antiferrodistortive TiSrO₃, pair made of Sc incorporated on the Ti sublattice and Na incorporated on the Sr sublattice, charge -1, spin 1/2, about C1 symmetry, nucleus: Ti with 6 O at 1.86 to 2.07 Å, 2.05 Å from the atom with the most spin by HSE06 hybrid DFT (remark: this charge is never the stable one; some of the distortion may be the host's own) → ⁴⁷Ti principal hyperfine coupling constant (smallest in magnitude) 3.14 MHz, intermediate-magnitude principal value of the ⁴⁷Ti hyperfine tensor 3.68 MHz, principal titanium-47 hyperfine parameter of greatest magnitude 3.88 MHz, core-polarization (CP) term of the ⁴⁷Ti contact hyperfine interaction -1.46 MHz
anatase TiO2 [I41/amd], Al on Ti's site next to N on O's site, charge +1, spin 1/2, about Cs symmetry, nucleus: Ti with 6 O at 1.91 to 1.97 Å, 4.3 Å from the atom with the most spin, mean of 2 alike by HSE06 hybrid DFT → ⁴⁷Ti principal hyperfine coupling constant (smallest in magnitude) -0.73 MHz, intermediate-magnitude principal value of the ⁴⁷Ti hyperfine tensor -0.82 MHz, principal titanium-47 hyperfine parameter of greatest magnitude -1.14 MHz, core-polarization (CP) term of the ⁴⁷Ti contact hyperfine interaction 0.01 MHz
MgO [Fm-3m], Ga on Mg's site next to Ti on Mg's site, charge 0, spin 1/2, about C2v symmetry, nucleus: Ti with 6 O at 2.05 to 2.34 Å, part of the defect and with the most spin by HSE06 hybrid DFT (remark: transition-metal guests' couplings missed their lab check; this charge is never the stable one; much of the isotropic part may be the PAW potential's error; the orbital term is left out, and may be large) → ⁴⁷Ti principal hyperfine coupling constant (smallest in magnitude) 17.1 MHz, intermediate-magnitude principal value of the ⁴⁷Ti hyperfine tensor 23.1 MHz, principal titanium-47 hyperfine parameter of greatest magnitude 66.0 MHz, core-polarization (CP) term of the ⁴⁷Ti contact hyperfine interaction 62.2 MHz
monoclinic HfO₂ [P2₁/c], pair made of Ti incorporated on the Hf sublattice and Mg incorporated on the Hf sublattice, charge -1, spin 1/2, about C1 symmetry, nucleus: Ti with 7 O at 1.78 to 2.40 Å, part of the defect, 4.2 Å from the atom with the most spin by HSE06 hybrid DFT (remark: transition-metal guests' couplings missed their lab check; this charge is never the stable one) → ⁴⁷Ti principal hyperfine coupling constant (smallest in magnitude) 0.00 MHz, intermediate-magnitude principal value of the ⁴⁷Ti hyperfine tensor 0.02 MHz, principal titanium-47 hyperfine parameter of greatest magnitude -0.13 MHz, core-polarization (CP) term of the ⁴⁷Ti contact hyperfine interaction -0.03 MHz